Computed values

| formula | system | theory | remark | result |
|---|---|---|---|---|
| organosilicate glass (SiCOH) with 25% of the bridging O atoms replaced by CH₂ (Si₃₂C₁₆O₄₈H₃₂ supercell) | reaction Si-C + CH3OH → Si-OCH3 + H-C of one molecule with one Si-C bond, one representative 1.88 Å Si–C bond, first shell of attacked Si: 2 O + 2 C, of leaving C: 2 H + 2 Si at 107°, 108° and 118° from the bond, values for the reacted structure | r²SCAN+rVV10 | the glass is a bond-switching model | Si–C distance (attacked atom to leaving atom) 3.46 Å; distance between the attacked Si and the O of the molecule 1.63 Å; separation between the incoming molecule's O and the transferred H 2.23 Å; distance d(C–H) between the leaving and transferred atoms 1.09 Å |
| amorphous Si₄₀C₄₄H₆₀ (SiC:H, [H] = 42 at.%) | reaction Si-C + H2S → Si-SH + H-C of one molecule with one Si-C bond, one typical bond of length 1.9 Å, attacked Si linked to 4 C, leaving C linked to 2 H and 2 Si making 106°, 108° and 109° with the bond, molecule in place, unreacted | r²SCAN+rVV10 | the glass is a bond-switching model | Si–C distance (attacked atom to leaving atom) 1.89 Å; distance between the attacked Si and the S of the molecule 5.73 Å; separation between the incoming molecule's S and the transferred H 1.33 Å; distance d(C–H) between the leaving and transferred atoms 6.45 Å |